Calculated properties

orthorhombic Ba4 O15 Sr1 Zr5 (Cmmm); DFT (PBE); lattice parameter along the a axis 5.965 Å; lattice parameter b 29.80 Å; unit cell dimension c 4.216 Å; ρ 5.907 g/cm^3; avg. NN distance r_NN 2.276 Å; shortest Zr nearest-neighbour distance 2.095 Å
monoclinic Co3 Rh1 (P2₁/m), (100) biaxial strain, ε = -3%; DFT-LDA; lattice parameter along the a axis 6.051 Å; lattice parameter b 2.452 Å; unit cell dimension c 5.722 Å; ρ 10.96 g/cm^3; avg. NN distance r_NN 2.385 Å; shortest Rh nearest-neighbour distance 2.392 Å
rhombohedral Ga1 In1 O3 (R3̄); DFT (PBE); lattice parameter along the a axis 5.298 Å; unit cell dimension c 14.30 Å; ρ 6.666 g/cm^3; avg. NN distance r_NN 2.010 Å
trigonal Mo1 Re1 S3 Se1 (P3m1), +1.5% [11̄00] uniaxial strain; PBE+D3(BJ); lattice parameter along the a axis 3.172 Å; unit cell dimension c 12.27 Å; ρ 7.161 g/cm^3; avg. NN distance r_NN 2.416 Å; shortest Re nearest-neighbour distance 2.360 Å; maximum first-shell Re–neighbour separation r_max 2.586 Å